DFT results

Within GGA-PBEsol, Cu2GaBiSe4 [I-4, #82] is found to have a density of 6.176 g/cm^3, a mean nearest-neighbour distance of 2.456 Å, a unit cell dimension a of 5.780 Å, a c lattice constant of 11.62 Å and an average Bi-site bond length (4 nearest neighbors) of 2.820 Å. Within GGA-PBEsol, ordered Hf0.75Zr0.25O2 [C2/c, #15] is found to have a density of 9.609 g/cm^3, a mean nearest-neighbour distance of 2.056 Å, a unit cell dimension a of 10.07 Å, a cell length b of 10.07 Å, a c lattice constant of 7.194 Å and a lattice parameter β (conventional cell) of 134.4 degrees. potassium hexahydridoplatinate [Fm-3m, #225] was studied in GGA-PBE, where its density equals 3.344 g/cm^3, its mean nearest-neighbour distance equals 1.936 Å, its unit cell dimension a equals 8.218 Å and its mean first-shell distance at the H site equals 1.651 Å. Cr3Si-type Nb3Rh (biaxial ε∥ = -1.6%, (001) plane) was studied in GGA-PBEsol, where its density equals 9.743 g/cm^3, its mean nearest-neighbour distance equals 2.601 Å, its shortest Nb nearest-neighbour distance equals 2.508 Å, its first-shell Nb bond distance (max.) equals 3.132 Å and its strain component in the direction normal to (001) equals 0.978 %. CrIn2TiO6 [P-6m2, #187] was studied in DFT-LDA, where its density equals 6.193 g/cm^3, its mean nearest-neighbour distance equals 1.977 Å, its unit cell dimension a equals 3.310 Å, its c lattice constant equals 12.02 Å and its average Cr-site bond length (5 nearest neighbors) equals 1.927 Å. Fe2RuNi2 [R-3m, #166] was studied in GGA-PBEsol, where its density equals 9.658 g/cm^3, its mean nearest-neighbour distance equals 2.471 Å, its unit cell dimension a equals 2.539 Å, its c lattice constant equals 30.50 Å and its average Ru-site bond length (12 nearest neighbors) equals 2.556 Å. RuCd2Al [Pm, #6] was studied in GGA-PBEsol, where its density equals 7.894 g/cm^3, its mean nearest-neighbour distance equals 2.609 Å, its unit cell dimension a equals 7.002 Å, its cell length b equals 3.027 Å, its c lattice constant equals 7.027 Å and its lattice parameter β (conventional cell) equals 94.59 degrees. KLaZr2O6 [P4/mmm, #123] was studied in DFT-LDA, where its density equals 5.568 g/cm^3, its mean nearest-neighbour distance equals 2.200 Å, its unit cell dimension a equals 4.060 Å, its c lattice constant equals 8.259 Å and its average Zr-site bond length (6 nearest neighbors) equals 2.058 Å. Within GGA-PBEsol, Ba2SrSeO6 [R-3] is found to have a density of 6.142 g/cm^3, a mean nearest-neighbour distance of 2.097 Å, a unit cell dimension a of 5.901 Å, a c lattice constant of 14.45 Å and an average Se-site bond length (6 nearest neighbors) of 1.819 Å. hafnium phosphide [Fm-3m, #225] was studied in GGA-PBE, where its density equals 9.645 g/cm^3, its mean nearest-neighbour distance equals 2.622 Å, its unit cell dimension a equals 5.244 Å and its average P-site bond length (6 nearest neighbors) equals 2.622 Å. Experiment gives HfP (P63/mmc) a density of 9.78 g/cm³ (X-ray). RuNbC2 [P-6m2, #187] (P = 6 GPa) was studied in GGA-PBE, where its density equals 7.510 g/cm^3, its mean nearest-neighbour distance equals 2.070 Å and its average C-site bond length (4 nearest neighbors) equals 2.094 Å. Si2TiO6 [I4/mmm, #139] was studied in GGA-PBEsol, where its density equals 4.455 g/cm^3, its mean nearest-neighbour distance equals 1.989 Å, its unit cell dimension a equals 3.269 Å, its c lattice constant equals 13.95 Å and its average Si-site bond length (8 nearest neighbors) equals 1.986 Å.